Electrons in SrCuSeF in P4/nmm was studied in HSE06 + SOC, where its Seebeck coefficient (1e+18 cm⁻³ doping, 600 K) equals -424 μV K⁻¹, its Seebeck coefficient (1e+19 cm⁻³ doping, 600 K) equals -232 μV K⁻¹ and its Seebeck coefficient (1e+20 cm⁻³ doping, 600 K) equals -82 μV K⁻¹.
Within r²SCAN+rVV10 and r²SCAN, AgAuAl2Te4 in I-42m is found to have a maximum longitudinal piezoelectric modulus e of 0.11 C m⁻², a magnitude of the hydrostatic piezoelectric coefficient dh of 0.0 pC/N, a maximum thickness-mode electromechanical coupling coefficient k_t² of 0.1 %, a largest thickness-shear coupling k² of 0.5 %, a max. e31,f (clamped film) of 0.11 C m⁻² and a highest figure of merit for piezoelectric energy harvesting of 0.13 GPa.
Conduction electrons in β-tellurium monoiodide was studied in HSE06 + SOC, where its largest ratio of power factor to scattering time at 300 K equals 8.7 ×10¹⁰ W/(m K² s), its largest ratio of power factor to scattering time at 600 K equals 19 ×10¹⁰ W/(m K² s) and its largest ratio of power factor to scattering time at 900 K equals 29 ×10¹⁰ W/(m K² s).
Within DFT (r2SCAN), cubic KY3F10 is found to have an E_above_hull of 0.0 meV/atom, a cohesive energy Ec of 5.87 eV per atom and a density ρ of 4.29 g/cm³. In experiments on it, the density is 4.28 g/cm³ (cubic, 300 K).
thallium fluoroberyllate in Pnma was studied in DFT (r2SCAN), where its Tl phonon band center equals 45 cm^-1, its Be phonon band center equals 702 cm^-1 and its F phonon band center equals 243 cm^-1.
Within r²SCAN + SOC, Ag2AuAsS4 in I-4 (remark: The undoped crystal's own electrons and holes change the coefficient by 10 μV/K or more up to 10¹⁸ per cm³ at 300 K, up to 10¹⁹ at 600 K and up to 10²⁰ at 900 K, and the second set's often at heavier doping and lower temperature too. Those values, of which some even have their sign reversed, hang on the gap, and on giving electrons and holes the same relaxation time. r2SCAN usually makes a gap too narrow. HSE06 gives these bands a gap of 0.83 eV) is found to have an intrinsic a-axis conductivity normalised by the relaxation time τ at 300 K of 0.037 ×10¹⁸ per Ω m s, an intrinsic a-axis conductivity normalised by the relaxation time τ at 600 K of 0.69 ×10¹⁸ per Ω m s, an intrinsic a-axis conductivity normalised by the relaxation time τ at 900 K of 2.1 ×10¹⁸ per Ω m s, an undoped electrical conductivity over relaxation time along the c axis at 300 K of 0.026 ×10¹⁸ per Ω m s, an undoped electrical conductivity over relaxation time along the c axis at 600 K of 0.53 ×10¹⁸ per Ω m s and an undoped electrical conductivity over relaxation time along the c axis at 900 K of 1.7 ×10¹⁸ per Ω m s.
Zn2GeSiN4 in I-4 was studied in DFT (r2SCAN), where its largest thickness-shear coupling k² equals 1.4 %, its max. e31,f (clamped film) equals 0.44 C m⁻² and its highest figure of merit for piezoelectric energy harvesting equals 2.3 GPa.
Within DFT (r2SCAN), double perovskite Sr2HoSbO6 (remark: without LO-TO splitting) is found to have a maximum zone-center phonon frequency (no LO-TO splitting) of 751 cm^-1.
Within r²SCAN+U, Ba7Cr(BO3)6 in P-1 (at 600 K) is found to have a median MFP of heat-carrying phonons of 8.5 nm, a κ-weighted median phonon speed of 2.0 km/s and a median lifetime of heat-carrying phonons of 3.4 ps.
Valence-band holes in Y4C7 in P2_1/c was studied in HSE06 + SOC, where its max. power factor/τ (Seebeck magnitude ≥ 100 μV/K, T = 600 K) equals 13 ×10¹⁰ W/(m K² s).
CsLi2BS3 in Pnma (at 300 K) was studied in DFT (r2SCAN), where its phonon frequency below which 50% of the heat is carried for a grain size of 100 nm equals 57 cm^-1 and its phonon frequency below which 90% of the heat is carried for a grain size of 100 nm equals 270 cm^-1.
NiCr2O4 in I41/amd was studied in r²SCAN+U and HSE06, where its ε(0) equals 9.4.